Relaxed structures from a DFT study of an adatom of Cr on free-standing monolayer 1T-PtSe2

They can include metastable forms and reference structures, such as a clean host or a free molecule. Learned potentials proposed many of the starting structures, and made any amorphous part.

A slab (CrPt25Se50, charge +2, net moment 4 μB), relaxed in HSE06:
76
Lattice="18.4601 0 0 -9.23 15.9869 0 0 0 19" pbc="T T F"
Se 9.23 1.042 7.446
Se 7.382 4.258 7.407
Se 11.098 4.256 7.415
Se 5.521 7.47 7.44
Se 9.238 7.474 7.411
Se 5.508 1.04 7.49
Se 12.952 1.036 7.484
Se 1.869 1.082 7.483
Se 16.609 1.064 7.487
Se 0.004 4.246 7.528
Se 14.817 4.245 7.497
Se 3.661 4.256 7.48
Se -1.831 7.461 7.504
Se 1.828 7.461 7.498
Se 12.946 7.474 7.454
Se -3.689 10.677 7.508
Se -0.007 10.657 7.513
Se 3.676 10.665 7.492
Se 7.372 10.689 7.475
Se 11.083 10.708 7.498
Se -1.862 13.842 7.505
Se 1.844 13.839 7.495
Se 9.223 13.84 7.483
Se -5.561 13.871 7.542
Se 5.541 13.855 7.509
Pt 5.557 3.21 8.743
Pt 9.237 3.199 8.717
Pt 7.39 6.395 8.713
Pt 11.08 6.393 8.721
Pt 9.227 9.58 8.746
Pt -9.222 15.985 8.747
Pt 3.709 0.038 8.84
Pt 7.386 0.004 8.777
Pt 14.758 0.011 8.815
Pt 1.884 3.205 8.828
Pt 12.918 3.198 8.751
Pt 16.595 3.185 8.829
Pt -3.691 6.392 8.781
Pt 0.001 6.391 8.819
Pt 3.697 6.399 8.77
Pt -1.85 9.593 8.811
Pt 1.841 9.591 8.804
Pt 5.534 9.587 8.767
Pt 12.918 9.593 8.783
Pt -3.701 12.795 8.828
Pt -0.006 12.789 8.807
Pt 3.687 12.786 8.806
Pt 7.386 12.763 8.813
Pt 11.047 12.77 8.838
Pt 1.844 15.985 8.773
Se 7.403 2.159 10.045
Se 11.068 2.151 10.045
Se 5.57 5.334 10.04
Se 9.233 5.329 10.012
Se 7.395 8.504 10.039
Se 14.734 2.14 10.11
Se 3.748 2.173 10.114
Se -1.86 5.324 10.116
Se 1.871 5.341 10.115
Se 12.898 5.324 10.052
Se -3.714 8.514 10.085
Se -0.003 8.524 10.114
Se 3.708 8.517 10.078
Se 11.059 8.502 10.051
Se -5.554 11.709 10.125
Se -1.852 11.725 10.118
Se 1.844 11.724 10.109
Se 5.536 11.702 10.103
Se 9.213 11.674 10.11
Se -3.675 14.942 10.125
Se 0 14.943 10.081
Se 3.681 14.929 10.104
Se 7.41 14.914 10.139
Se 0.042 2.117 10.163
Se -7.376 14.943 10.183
Cr 0.094 0.014 11.593

A slab (CrPt25Se50, charge +2, net moment 4 μB), relaxed in HSE06:
76
Lattice="18.4601 0 0 -9.23 15.9869 0 0 0 19" pbc="T T F"
Se 7.383 4.251 7.43
Se 5.528 7.463 7.426
Se 9.235 7.462 7.42
Se 5.528 1.049 7.48
Se 9.245 1.048 7.484
Se 1.82 1.059 7.541
Se 12.951 1.06 7.55
Se 16.608 1.059 7.538
Se -0.018 4.248 7.534
Se 3.645 4.235 7.499
Se 11.119 4.235 7.489
Se 14.786 4.255 7.527
Se -1.842 7.46 7.503
Se 1.827 7.461 7.475
Se 12.943 7.462 7.467
Se -3.683 10.665 7.494
Se -0.001 10.666 7.499
Se 3.683 10.68 7.479
Se 7.382 10.705 7.481
Se 11.088 10.676 7.467
Se -5.539 13.862 7.507
Se -1.841 13.853 7.502
Se 1.855 13.862 7.519
Se 5.544 13.882 7.545
Se 9.232 13.876 7.529
Pt 7.384 6.394 8.723
Pt 11.071 6.399 8.744
Pt 9.231 9.585 8.743
Pt 3.696 0.001 8.814
Pt 7.385 0.001 8.79
Pt 11.075 0.003 8.824
Pt 1.871 3.215 8.835
Pt 5.541 3.201 8.757
Pt 9.227 3.201 8.757
Pt 12.899 3.224 8.836
Pt -3.694 6.405 8.804
Pt 0.002 6.4 8.809
Pt 3.697 6.396 8.753
Pt -5.536 9.594 8.777
Pt -1.844 9.597 8.801
Pt 1.847 9.593 8.786
Pt 5.539 9.586 8.752
Pt -7.377 12.782 8.806
Pt -3.688 12.79 8.803
Pt 0.002 12.791 8.809
Pt 3.693 12.785 8.82
Pt 7.392 12.755 8.832
Pt 16.608 3.202 8.851
Pt 5.536 15.982 8.877
Pt 9.229 15.977 8.86
Se 9.216 5.343 10.046
Se 7.388 8.507 10.042
Se 11.058 8.515 10.045
Se 3.72 2.145 10.111
Se 7.382 2.158 10.058
Se 11.046 2.153 10.112
Se -1.849 5.35 10.132
Se 5.555 5.34 10.052
Se 1.87 5.352 10.108
Se 12.895 5.365 10.102
Se -3.701 8.533 10.096
Se 0.009 8.53 10.1
Se 3.712 8.512 10.054
Se -5.537 11.712 10.097
Se -1.845 11.724 10.107
Se 1.849 11.712 10.106
Se 5.539 11.683 10.107
Se 9.244 11.68 10.099
Se -7.368 14.906 10.137
Se -3.686 14.928 10.103
Se -0.008 14.93 10.108
Se -0.055 2.101 10.217
Se 14.772 2.131 10.208
Se 3.674 14.908 10.151
Se 7.385 14.9 10.204
Cr 16.616 1.072 11.58

A slab (CrPt25Se50, charge +1, net moment 5 μB), relaxed in HSE06:
76
Lattice="18.4601 0 0 -9.23 15.9869 0 0 0 19" pbc="T T F"
Se 1.834 1.054 7.43
Se 5.539 1.056 7.411
Se 9.243 1.054 7.431
Se 12.905 1.076 7.417
Se 16.632 1.076 7.417
Se -0.016 4.258 7.431
Se 3.687 4.26 7.396
Se 7.391 4.26 7.396
Se 11.093 4.259 7.432
Se 14.769 4.26 7.447
Se -1.853 7.462 7.436
Se 1.838 7.465 7.411
Se 5.539 7.467 7.396
Se 9.239 7.465 7.411
Se 12.93 7.462 7.437
Se -3.692 10.658 7.442
Se -0.004 10.664 7.435
Se 3.688 10.675 7.43
Se 7.389 10.675 7.43
Se 11.081 10.664 7.436
Se -5.54 13.849 7.436
Se -1.843 13.849 7.436
Se 5.539 13.836 7.416
Se 1.85 13.858 7.445
Se 9.228 13.857 7.445
Pt 0.013 0.013 8.747
Pt 3.695 0.001 8.725
Pt 7.382 0.001 8.725
Pt 11.065 0.013 8.748
Pt 14.769 0 8.682
Pt -1.828 3.201 8.748
Pt 1.854 3.202 8.714
Pt 5.539 3.199 8.7
Pt 9.224 3.202 8.715
Pt 12.905 3.201 8.749
Pt -3.691 6.395 8.746
Pt 0.003 6.397 8.726
Pt 3.694 6.394 8.7
Pt 7.384 6.394 8.7
Pt 11.075 6.397 8.726
Pt -5.537 9.592 8.741
Pt -1.846 9.592 8.741
Pt 1.846 9.59 8.725
Pt 5.539 9.584 8.713
Pt 9.231 9.59 8.725
Pt -7.383 12.79 8.745
Pt -3.691 12.789 8.74
Pt 0 12.79 8.745
Pt 3.698 12.773 8.747
Pt 7.379 12.773 8.747
Se 0.021 2.143 10.043
Se 3.7 2.143 10.014
Se 7.377 2.143 10.015
Se 11.057 2.143 10.044
Se 14.769 2.125 10.05
Se -1.835 5.333 10.046
Se 1.86 5.33 10.014
Se 5.539 5.329 9.999
Se 9.217 5.33 10.015
Se 12.913 5.333 10.046
Se -3.691 8.527 10.046
Se 0.01 8.522 10.03
Se 3.699 8.515 10.014
Se 7.379 8.515 10.014
Se 11.068 8.522 10.031
Se -5.538 11.724 10.045
Se -1.845 11.724 10.045
Se 1.848 11.713 10.044
Se 5.539 11.701 10.042
Se 9.229 11.713 10.044
Se -7.375 14.928 10.044
Se -3.692 14.931 10.03
Se -0.008 14.927 10.045
Se 3.698 14.924 10.049
Se 7.379 14.924 10.049
Cr 14.769 -0.001 11.604

A slab (CrPt25Se50, charge +1, net moment 5 μB), relaxed in HSE06:
76
Lattice="18.4601 0 0 -9.23 15.9869 0 0 0 19" pbc="T T F"
Se 1.845 1.067 7.4
Se 5.535 1.058 7.383
Se 9.234 1.058 7.384
Se 12.923 1.067 7.401
Se 16.614 1.066 7.378
Se 0.001 4.262 7.401
Se 3.671 4.251 7.392
Se 7.384 4.259 7.361
Se 11.098 4.251 7.392
Se 14.768 4.262 7.401
Se -1.846 7.46 7.396
Se 1.838 7.462 7.384
Se 5.535 7.463 7.361
Se 9.234 7.463 7.361
Se 12.931 7.462 7.384
Se -3.689 10.659 7.394
Se -0.002 10.659 7.394
Se 3.687 10.665 7.384
Se 7.384 10.683 7.392
Se 11.082 10.665 7.383
Se -5.539 13.856 7.396
Se -1.846 13.853 7.394
Se 1.848 13.856 7.397
Se 5.54 13.856 7.401
Se 9.229 13.855 7.4
Pt 3.697 0.001 8.698
Pt 7.384 0 8.689
Pt 11.072 0.001 8.699
Pt -1.846 3.203 8.695
Pt 1.862 3.207 8.715
Pt 5.541 3.199 8.674
Pt 9.227 3.199 8.674
Pt 12.906 3.207 8.715
Pt -3.694 6.398 8.699
Pt 0.003 6.398 8.699
Pt 3.695 6.397 8.674
Pt 7.384 6.395 8.661
Pt 11.073 6.397 8.674
Pt -5.537 9.593 8.689
Pt -1.846 9.593 8.697
Pt 1.846 9.593 8.69
Pt 5.538 9.589 8.674
Pt 9.23 9.589 8.674
Pt -7.382 12.786 8.698
Pt -3.691 12.789 8.697
Pt 0 12.789 8.697
Pt 3.691 12.786 8.699
Pt 7.384 12.771 8.715
Pt -9.225 15.984 8.695
Pt 5.534 15.984 8.695
Se -0.023 2.118 10.018
Se 3.711 2.136 10.001
Se 7.384 2.143 9.976
Se 11.058 2.137 10.001
Se 14.792 2.118 10.019
Se -1.846 5.332 10.004
Se 1.86 5.343 10.001
Se 5.546 5.334 9.973
Se 9.222 5.334 9.973
Se 12.909 5.343 10.001
Se -3.696 8.528 9.998
Se 0.004 8.528 9.998
Se 3.702 8.521 9.976
Se 7.384 8.517 9.973
Se 11.067 8.521 9.976
Se -5.539 11.72 9.997
Se -1.846 11.724 10
Se 1.847 11.72 9.998
Se 5.533 11.705 10.001
Se 9.236 11.705 10.001
Se -7.381 14.92 10.003
Se -3.689 14.924 9.997
Se -0.003 14.924 9.998
Se 3.69 14.92 10.004
Se 7.384 14.948 10.019
Cr 16.616 1.067 11.639

A slab (CrPt25Se50, charge +1, net moment 3 μB), relaxed in HSE06:
76
Lattice="18.4601 0 0 -9.23 15.9869 0 0 0 19" pbc="T T F"
Se 2.014 1.137 7.808
Se 5.584 1.06 7.847
Se 3.696 4.272 7.837
Se 7.435 4.291 7.837
Se 5.559 7.482 7.847
Se 9.25 1.069 7.893
Se 1.813 7.447 7.9
Se 9.265 7.506 7.915
Se -0.023 10.646 7.943
Se 3.676 10.682 7.944
Se -1.849 13.841 7.927
Se -0.078 4.207 8.021
Se 11.147 4.253 7.961
Se -1.863 7.436 7.982
Se 12.952 7.455 7.973
Se -3.699 10.649 7.96
Se 11.073 10.698 7.988
Se 7.402 10.762 7.996
Se -5.558 13.845 7.956
Se 1.842 13.841 7.98
Se 12.974 1.046 8.057
Se 14.825 4.206 8.098
Se 5.508 13.892 8.146
Se 16.578 0.999 8.229
Se 9.168 13.943 8.167
Pt 5.577 3.217 9.12
Pt 3.746 0.02 9.195
Pt 7.394 0.004 9.196
Pt 1.924 3.215 9.177
Pt 9.239 3.21 9.191
Pt 3.709 6.399 9.152
Pt 7.4 6.413 9.167
Pt 11.08 6.406 9.242
Pt 1.831 9.573 9.224
Pt 5.533 9.589 9.209
Pt -3.696 12.788 9.245
Pt 0.144 0.085 9.337
Pt 12.905 3.198 9.338
Pt -3.689 6.389 9.317
Pt 0 6.38 9.262
Pt -5.54 9.598 9.27
Pt -1.855 9.582 9.263
Pt 9.232 9.618 9.269
Pt -7.384 12.813 9.319
Pt -0.023 12.774 9.252
Pt 3.642 12.758 9.333
Pt 1.811 15.977 9.271
Pt 7.34 12.791 9.448
Pt -1.839 3.182 9.481
Pt 5.423 15.926 9.542
Se 5.559 5.336 10.442
Se 3.773 2.168 10.459
Se 7.383 2.16 10.457
Se 1.904 5.338 10.507
Se 9.211 5.34 10.505
Se 0.009 8.51 10.544
Se 3.7 8.494 10.486
Se 7.369 8.513 10.513
Se -3.668 14.937 10.523
Se -0.039 14.916 10.544
Se 11.017 2.133 10.568
Se 12.889 5.349 10.607
Se -3.7 8.533 10.58
Se 11.062 8.523 10.554
Se 5.47 11.62 10.626
Se -5.525 11.726 10.571
Se -1.861 11.717 10.554
Se 1.791 11.67 10.572
Se 9.246 11.712 10.645
Se -7.282 14.972 10.59
Se -1.824 5.378 10.656
Se 3.514 14.864 10.69
Se 0.207 2.241 10.754
Se 14.676 2.187 10.865
Cr 16.753 0.775 11.05
Se 6.769 14.518 11.192

A slab (CrPt25Se50, net moment 4 μB), relaxed in HSE06:
76
Lattice="18.4601 0 0 -9.23 15.9869 0 0 0 19" pbc="T T F"
Se 12.718 1.184 7.54
Se 5.519 1.08 7.696
Se 9.195 1.071 7.67
Se 14.786 4.243 7.74
Se 3.651 4.265 7.746
Se 7.34 4.289 7.679
Se 11.054 4.292 7.669
Se -1.838 7.451 7.74
Se 5.516 7.495 7.745
Se 9.208 7.47 7.696
Se 12.927 7.462 7.715
Se -3.683 10.653 7.737
Se 0.012 10.656 7.74
Se -1.844 13.851 7.716
Se 1.873 13.85 7.74
Se 1.793 1.05 7.81
Se -0.018 4.234 7.795
Se 1.838 7.465 7.753
Se 3.709 10.688 7.795
Se 7.372 10.712 7.81
Se 11.082 10.673 7.773
Se -5.548 13.843 7.773
Se 16.652 0.983 7.907
Se 9.244 13.848 7.912
Se 5.628 13.864 7.907
Pt 7.371 0.009 8.997
Pt 11.025 0.038 8.984
Pt 14.644 0.072 8.985
Pt 5.521 3.207 9.012
Pt 9.196 3.217 8.958
Pt 12.863 3.223 8.983
Pt 3.682 6.401 9.049
Pt 7.368 6.405 9.012
Pt 11.062 6.402 8.997
Pt 14.767 6.387 9.029
Pt -5.524 9.581 9.041
Pt -1.838 9.588 9.038
Pt -3.675 12.783 9.041
Pt 0.007 12.795 9.03
Pt 1.837 3.194 9.091
Pt 16.615 3.181 9.106
Pt -0.003 6.391 9.059
Pt 1.848 9.597 9.059
Pt 5.537 9.602 9.091
Pt 9.24 9.58 9.05
Pt -7.347 12.768 9.134
Pt 3.707 12.797 9.106
Pt -5.522 15.985 9.051
Pt 7.44 12.758 9.24
Pt -9.175 15.954 9.24
Se 7.378 2.146 10.286
Se 11.023 2.163 10.27
Se 14.687 2.162 10.335
Se 5.537 5.33 10.33
Se 9.215 5.328 10.286
Se 12.899 5.341 10.317
Se -3.683 8.513 10.335
Se 0.001 8.526 10.349
Se 11.086 8.505 10.332
Se -1.83 11.723 10.335
Se -3.668 14.924 10.332
Se -0.022 14.936 10.318
Se 3.625 14.976 10.336
Se 3.713 2.132 10.353
Se 0.004 2.153 10.449
Se -1.859 5.343 10.361
Se 1.848 5.338 10.369
Se 3.685 8.52 10.369
Se 7.395 8.509 10.352
Se 9.305 11.627 10.446
Se -5.479 11.69 10.378
Se 1.827 11.729 10.362
Se 5.522 11.71 10.449
Se -7.262 14.905 10.446
Se 7.984 14.575 10.897
Cr 5.949 15.751 11.46

A slab (CrPt25Se50, net moment 4 μB), relaxed in HSE06:
76
Lattice="18.4601 0 0 -9.23 15.9869 0 0 0 19" pbc="T T F"
Se 2.034 1.194 7.54
Se 5.556 1.08 7.671
Se 9.231 1.09 7.698
Se -0.036 4.252 7.742
Se 3.697 4.302 7.671
Se 7.411 4.298 7.682
Se 11.099 4.274 7.748
Se -1.872 7.46 7.742
Se 1.823 7.471 7.718
Se 5.542 7.479 7.698
Se 9.234 7.505 7.748
Se -3.722 10.665 7.742
Se -0.027 10.662 7.739
Se -5.583 13.859 7.742
Se -1.866 13.86 7.718
Se 12.957 1.059 7.813
Se 14.768 4.243 7.798
Se 12.912 7.474 7.755
Se 3.668 10.682 7.775
Se 7.379 10.721 7.813
Se 11.041 10.698 7.798
Se 1.838 13.852 7.775
Se 16.559 0.992 7.91
Se 5.507 13.857 7.914
Se 9.122 13.874 7.909
Pt 3.726 0.048 8.985
Pt 7.379 0.018 8.999
Pt 0.108 0.082 8.986
Pt 1.887 3.233 8.985
Pt 5.554 3.227 8.96
Pt 9.229 3.216 9.014
Pt -0.017 6.396 9.032
Pt 3.688 6.412 8.999
Pt 7.383 6.414 9.014
Pt -1.872 9.597 9.04
Pt 1.814 9.591 9.044
Pt -3.717 12.804 9.032
Pt -0.035 12.792 9.044
Pt 11.042 0.007 9.053
Pt 12.913 3.203 9.094
Pt 16.595 3.19 9.108
Pt 11.068 6.41 9.052
Pt 14.753 6.4 9.061
Pt 5.511 9.589 9.053
Pt 9.213 9.611 9.094
Pt 12.902 9.607 9.061
Pt 3.637 12.778 9.136
Pt 11.043 12.807 9.108
Pt 7.31 12.768 9.242
Pt 5.465 15.963 9.243
Se 0.064 2.172 10.337
Se 3.728 2.172 10.272
Se 7.372 2.155 10.288
Se 1.852 5.35 10.319
Se 5.535 5.337 10.288
Se 9.214 5.339 10.332
Se -0.027 8.522 10.337
Se 3.664 8.514 10.334
Se -1.88 11.732 10.337
Se -3.689 14.945 10.319
Se -0.042 14.933 10.334
Se -7.335 14.986 10.337
Se 11.038 2.141 10.355
Se 12.902 5.347 10.372
Se -1.85 5.352 10.364
Se -3.711 8.536 10.351
Se 7.355 8.518 10.355
Se 11.065 8.53 10.372
Se 5.444 11.636 10.448
Se -5.537 11.738 10.364
Se 1.769 11.699 10.38
Se 3.552 14.914 10.448
Se 14.747 2.162 10.452
Se 9.228 11.72 10.451
Se 6.766 14.584 10.9
Cr 8.8 15.763 11.46

A slab (CrPt25Se50, net moment 6 μB), relaxed in HSE06:
76
Lattice="18.4601 0 0 -9.23 15.9869 0 0 0 19" pbc="T T F"
Se 5.529 1.057 7.407
Se 9.239 1.057 7.407
Se 3.727 4.283 7.366
Se 7.385 4.262 7.371
Se 11.045 4.281 7.368
Se -1.846 7.457 7.427
Se 1.834 7.458 7.407
Se 5.537 7.462 7.371
Se 9.232 7.462 7.371
Se 12.935 7.458 7.407
Se 7.385 10.62 7.367
Se -3.688 10.661 7.416
Se -0.004 10.66 7.415
Se 3.689 10.67 7.407
Se 11.08 10.671 7.407
Se -5.541 13.857 7.428
Se -1.846 13.851 7.416
Se 1.849 13.857 7.427
Se 1.822 1.056 7.459
Se 12.946 1.056 7.459
Se 16.614 1.066 7.486
Se -0.021 4.247 7.459
Se 14.789 4.248 7.459
Se 5.542 13.881 7.459
Se 9.227 13.882 7.459
Pt 3.695 0.001 8.732
Pt 7.384 0.001 8.709
Pt 11.074 0.001 8.732
Pt 1.872 3.213 8.724
Pt 5.543 3.201 8.688
Pt 9.226 3.201 8.689
Pt 12.897 3.212 8.725
Pt -3.694 6.397 8.732
Pt 0.002 6.397 8.732
Pt 3.697 6.397 8.688
Pt 7.384 6.395 8.672
Pt 11.072 6.397 8.689
Pt -5.538 9.592 8.709
Pt -1.846 9.593 8.722
Pt 1.846 9.592 8.708
Pt 5.539 9.587 8.688
Pt 9.23 9.587 8.688
Pt -7.383 12.787 8.733
Pt -3.691 12.789 8.722
Pt 0 12.789 8.722
Pt 3.692 12.787 8.732
Pt 7.384 12.76 8.725
Pt 0.002 -0.001 8.791
Pt 14.766 -0.001 8.791
Pt -1.846 3.2 8.791
Se 3.716 2.147 10.015
Se 7.384 2.139 9.999
Se 11.053 2.146 10.017
Se 1.871 5.342 10.015
Se 5.546 5.334 9.981
Se 9.223 5.334 9.982
Se 12.898 5.342 10.016
Se -3.698 8.532 10.021
Se 0.007 8.532 10.021
Se 3.698 8.523 9.999
Se 7.384 8.518 9.981
Se 11.07 8.523 9.999
Se -5.536 11.716 10.021
Se -1.846 11.724 10.024
Se 1.845 11.716 10.021
Se 5.539 11.696 10.016
Se 9.229 11.696 10.016
Se -3.684 14.924 10.021
Se -0.008 14.924 10.021
Se -0.01 2.126 10.125
Se 14.776 2.127 10.123
Se -1.846 5.351 10.056
Se -7.365 14.911 10.056
Se 3.673 14.91 10.056
Se 7.384 14.932 10.124
Cr 16.614 1.066 11.634

A slab (CrPt25Se50, net moment 6 μB), relaxed in HSE06:
76
Lattice="18.4601 0 0 -9.23 15.9869 0 0 0 19" pbc="T T F"
Se 1.866 1.077 7.431
Se 5.545 1.061 7.409
Se 9.231 1.06 7.401
Se 12.917 1.062 7.409
Se 16.596 1.078 7.43
Se 3.691 4.271 7.409
Se 7.396 4.27 7.384
Se 11.066 4.269 7.385
Se 14.769 4.271 7.409
Se 9.23 7.448 7.385
Se -1.838 7.46 7.428
Se 1.838 7.46 7.428
Se 5.533 7.464 7.401
Se 12.928 7.464 7.401
Se -3.688 10.665 7.428
Se 0.001 10.658 7.431
Se 3.689 10.665 7.427
Se 7.377 10.656 7.407
Se 11.084 10.654 7.407
Se -1.85 13.849 7.428
Se 1.851 13.849 7.427
Se 9.231 13.835 7.429
Se 0 4.253 7.453
Se -5.547 13.861 7.451
Se 5.547 13.861 7.45
Pt 0 0 8.693
Pt 3.713 0.021 8.744
Pt 7.387 0.001 8.717
Pt 11.075 0.001 8.717
Pt 14.749 0.021 8.743
Pt 1.873 3.205 8.745
Pt 5.543 3.2 8.701
Pt 9.23 3.199 8.694
Pt 12.918 3.2 8.702
Pt 16.586 3.205 8.745
Pt -3.693 6.397 8.717
Pt 0 6.394 8.741
Pt 3.694 6.397 8.717
Pt 7.385 6.394 8.694
Pt 11.076 6.395 8.694
Pt -5.537 9.59 8.716
Pt -1.846 9.592 8.731
Pt 1.846 9.593 8.731
Pt 5.538 9.59 8.716
Pt 9.23 9.588 8.701
Pt -3.693 12.791 8.739
Pt 0.001 12.79 8.73
Pt 3.693 12.79 8.74
Pt 7.392 12.763 8.741
Pt 11.069 12.762 8.743
Se 3.717 2.146 10.04
Se 7.39 2.14 10.004
Se 11.071 2.14 10.005
Se 14.743 2.145 10.042
Se -1.858 5.339 10.04
Se 1.859 5.339 10.04
Se 5.548 5.329 10.004
Se 9.23 5.329 9.993
Se 12.912 5.33 10.004
Se -3.697 8.524 10.024
Se 0.001 8.529 10.036
Se 3.699 8.524 10.023
Se 7.388 8.518 10.004
Se 11.071 8.518 10.003
Se -5.536 11.708 10.039
Se -1.844 11.723 10.035
Se 1.845 11.723 10.036
Se 5.537 11.709 10.038
Se 9.23 11.695 10.039
Se -3.677 14.928 10.04
Se 0.001 14.928 10.023
Se 3.678 14.927 10.039
Se 0 2.123 10.058
Se -7.389 14.924 10.059
Se 7.388 14.922 10.057
Cr 9.225 15.982 11.616

A slab (CrPt25Se50, net moment 4 μB), relaxed in HSE06:
76
Lattice="18.4601 0 0 -9.23 15.9869 0 0 0 19" pbc="T T F"
Se 3.825 4.34 7.301
Se 5.526 1.059 7.41
Se 9.237 1.063 7.408
Se 7.411 4.273 7.371
Se 11.092 4.272 7.409
Se -1.85 7.454 7.448
Se 1.834 7.453 7.41
Se 5.56 7.479 7.371
Se 9.253 7.474 7.392
Se 12.942 7.464 7.435
Se -3.691 10.659 7.439
Se -0.008 10.655 7.422
Se 3.693 10.665 7.408
Se 7.399 10.668 7.409
Se 11.089 10.673 7.435
Se -1.853 13.85 7.422
Se -5.546 13.856 7.447
Se 1.845 13.854 7.423
Se 1.804 1.064 7.493
Se 12.93 1.063 7.45
Se 16.613 1.065 7.492
Se -0.022 4.228 7.493
Se 14.785 4.259 7.464
Se 5.54 13.864 7.45
Se 9.235 13.872 7.464
Pt 3.692 0.01 8.743
Pt 7.381 0.003 8.71
Pt 1.894 3.225 8.712
Pt 5.56 3.212 8.675
Pt 9.235 3.203 8.698
Pt 12.899 3.205 8.749
Pt 0.009 6.39 8.743
Pt 3.716 6.406 8.675
Pt 7.396 6.402 8.678
Pt 11.08 6.401 8.714
Pt -5.532 9.595 8.74
Pt -1.843 9.591 8.739
Pt 1.848 9.588 8.711
Pt 5.545 9.594 8.698
Pt 9.237 9.593 8.714
Pt -3.691 12.793 8.739
Pt -0.003 12.788 8.724
Pt 3.686 12.783 8.73
Pt 7.379 12.765 8.749
Pt 1.837 15.985 8.73
Pt 16.601 3.19 8.81
Pt -3.688 6.395 8.758
Pt -7.382 12.793 8.758
Pt 5.524 15.979 8.773
Pt 9.218 15.979 8.809
Se 7.39 2.14 10.001
Se 11.054 2.13 10.035
Se 3.73 2.17 9.997
Se 1.898 5.342 9.998
Se 5.556 5.34 9.973
Se 9.225 5.333 9.998
Se 12.905 5.335 10.044
Se -3.689 8.531 10.048
Se 0.015 8.531 10.03
Se 3.703 8.527 10.001
Se 7.385 8.52 9.998
Se 11.071 8.524 10.026
Se -5.532 11.724 10.048
Se -1.841 11.727 10.036
Se 1.843 11.715 10.021
Se 5.525 11.705 10.035
Se 9.227 11.706 10.044
Se -3.68 14.932 10.03
Se -0.009 14.923 10.021
Se 14.738 2.123 10.095
Se -1.836 5.342 10.072
Se -7.368 14.923 10.072
Se 3.666 14.906 10.05
Se 7.362 14.899 10.094
Se -0.156 2.042 10.238
Cr 16.494 0.996 11.699

A slab (CrPt25Se50, charge -1, net moment 3 μB), relaxed in r2SCAN+rVV10:
76
Lattice="18.4222 0 0 -9.2111 15.9541 0 0 0 19" pbc="T T F"
Se 2.02 1.134 7.46
Se 12.718 1.134 7.459
Se 3.702 4.265 7.544
Se 7.37 4.259 7.543
Se 11.037 4.265 7.545
Se 5.554 1.045 7.582
Se 9.185 1.045 7.581
Se 16.581 1.024 7.64
Se 0.001 4.25 7.558
Se 14.738 4.25 7.558
Se 5.538 7.45 7.556
Se -1.842 7.456 7.56
Se 1.849 7.461 7.568
Se 9.201 7.45 7.556
Se 12.89 7.461 7.568
Se -3.691 10.645 7.6
Se 0.007 10.645 7.6
Se -1.842 13.83 7.615
Se 3.696 10.668 7.667
Se 7.37 10.711 7.704
Se 11.043 10.668 7.667
Se -5.568 13.814 7.658
Se 1.885 13.814 7.658
Se 5.636 13.801 7.899
Se 9.103 13.802 7.9
Pt 3.699 0.005 8.928
Pt 11.04 0.005 8.928
Pt 0.065 0.056 8.941
Pt 14.675 0.056 8.939
Pt -1.841 3.205 8.902
Pt 1.872 3.207 8.865
Pt 5.534 3.192 8.875
Pt 9.205 3.192 8.875
Pt 12.867 3.207 8.865
Pt -3.686 6.384 8.88
Pt 0.002 6.384 8.88
Pt 3.691 6.382 8.878
Pt 7.37 6.378 8.885
Pt 11.048 6.382 8.879
Pt -5.522 9.571 8.932
Pt -1.842 9.573 8.909
Pt 1.839 9.571 8.932
Pt -3.686 12.761 8.941
Pt 0.003 12.761 8.941
Pt -1.842 15.952 8.936
Pt 5.516 9.554 8.958
Pt 9.223 9.554 8.958
Pt 3.691 12.758 9.053
Pt 11.048 12.758 9.054
Pt 7.37 12.658 9.307
Se 3.698 2.149 10.207
Se 7.369 2.143 10.219
Se 11.042 2.149 10.207
Se 0.025 2.186 10.249
Se 14.715 2.185 10.248
Se -1.842 5.336 10.205
Se 1.845 5.329 10.207
Se 5.526 5.316 10.202
Se 9.213 5.316 10.203
Se 12.894 5.328 10.208
Se -3.675 8.493 10.227
Se -0.008 8.493 10.226
Se 3.669 8.474 10.245
Se 11.07 8.474 10.246
Se -1.842 11.69 10.248
Se 7.369 8.47 10.252
Se -5.485 11.676 10.295
Se 1.802 11.676 10.294
Se -3.685 14.881 10.28
Se 0.002 14.881 10.28
Se -7.354 14.953 10.293
Se 3.672 14.953 10.292
Se 5.433 11.565 10.423
Se 9.305 11.564 10.423
Cr 7.368 15.949 10.472
Se 7.373 13.932 11.541
